| Formula | Symmetry | Case | Functional | Remark | Result |
|---|---|---|---|---|---|
| Zn₃Cd₄S₆Se | R3m, rhombohedral | ε_biax = +1% in the (0001) plane | PBEsol | without LO-TO splitting | highest phonon wavenumber at q = 0 (without LO–TO splitting) 327 1/cm |
| ordered BaS₀.₂Se₀.₈ | Immm, orthorhombic | ε = +2.4% along [010], all other strain components zero | DD-RSH-CAM | - | calculated Eg (direct) 3.639 eV |
| Pb₅SrTe₆ | C2/m, monoclinic | at 3 GPa | r2SCAN | - | cell parameter a 7.880 Å; unit-cell parameter b 13.64 Å; lattice parameter c 7.879 Å; density 7.855 g/cm³; average nearest-neighbor distance 3.201 Å; minimum distance from Te to its nearest neighbors 3.192 Å |
| LiCsTeCl₆ | P312, trigonal | - | PBEsol+D3 | - | atomic volume 31.2 Å³/atom |
| PdTl₂Cl₃Br | Amm2, orthorhombic | - | HSE06 | - | calculated energy gap 1.97 eV |
| TaRu5Si4 | P4/mmm | - | AM05+SOC | - | density of electronic states g(E) within roughly 0.2 eV on either side of the Fermi level 0.373 states/eV per atom |
| ZnAgZr | P6̄m2, hexagonal | - | HISS | - | atomic volume 17.9 Å³/atom |
| ZnHg₃CdSe₅ | R3m, rhombohedral | - | SCAN | - | calculated energy gap 0.00 eV |
| AlInB₂P₄ | Pmm2, orthorhombic | at 5 GPa | r2SCAN | - | minimum optical phonon frequency ω_min at the Γ point (imaginary modes negative) 87.74 1/cm |
| SnAlMo₆ | Pm3̄, cubic | - | LDA | - | atomic volume 15.3 Å³/atom |
| Al₂In₄PAs₅ | P3m1, trigonal | - | PBEsol | - | B0 62 GPa |
| VLa₂CdO₆ | R3̄, rhombohedral | - | PBEsol | - | density of electronic states g(E) within roughly 0.2 eV on either side of the Fermi level 0.509 states/eV per atom; spin polarisation in the vicinity of the Fermi level 100 %; arithmetic mean of the Voigt and Reuss shear moduli 28.55 GPa; Young's modulus (Voigt–Reuss–Hill average) 80.24 GPa; elastic modulus C11 234.1 GPa; elastic modulus C12 133.1 GPa |
| Ni₄Ti | I4/m, tetragonal | - | r2SCAN | - | minimum optical phonon frequency ω_min at the Γ point (imaginary modes negative) 166.4 1/cm |
| PbSnAg₂Br₆ | Cm, monoclinic | ε_biax = +2% in the (001) plane | r2SCAN | - | minimum optical phonon frequency ω_min at the Γ point (imaginary modes negative) 16.42 1/cm; average electronic part of the relative permittivity 3.918; zero-frequency electronic refractive index (directional average) 1.979 |
| InGaNBi | Pmn21 | - | PET-OMat-S (machine-learned potential) | without LO-TO splitting | highest phonon wavenumber at q = 0 (without LO–TO splitting) 509 1/cm |
| V4C3 | Cmmm | - | PBEsol | without LO-TO splitting | highest phonon wavenumber at q = 0 (without LO–TO splitting) 769 1/cm |
| PdTe₅ | P2/m, monoclinic | +3.6% [100]/[010] shear strain | HSE06 | - | minimum optical phonon frequency ω_min at the Γ point (imaginary modes negative) 42.39 1/cm |
| AgCuS₄O₁₀ | P1̄, triclinic | lattice parameters set to CuAgSe₄O₁₀ values | HISS | - | calculated energy gap 1.61 eV |
| Ca2Si3O8 | C2/m | - | HSE06 | - | calculated Eg (direct) 6.647 eV |
| PdPtGe | P4/nmm | - | PBEsol | - | ρ0 × λ (∥ c) 58.04 10⁻¹⁶ Ω m² |
| Al₂GaLuSe₆ | R3m, rhombohedral | - | r2SCAN | - | minimum optical phonon frequency ω_min at the Γ point (imaginary modes negative) 14.49 1/cm |
| lithium niobite (NbLiO₂) | - | - | PBEsol | - | minimum optical phonon frequency ω_min at the Γ point (imaginary modes negative) 70.66 1/cm; Tr(κL)/3 at room temperature 21.84 W/mK; basal-plane (⊥ c) lattice thermal conductivity at room temperature 30.15 W/mK; c-axis κ_lat at room temperature 5.229 W/mK; average κL at room temperature (isotopically pure) 22.22 W/mK |
| AsSeBr | P21/m | - | r²SCAN+D3(BJ) | - | atomic volume 26.6 Å³/atom |
| MgAl2TiO6 | R-3 | - | rigid-ion Morse (force field) | - | atomic volume 10.0 Å³/atom |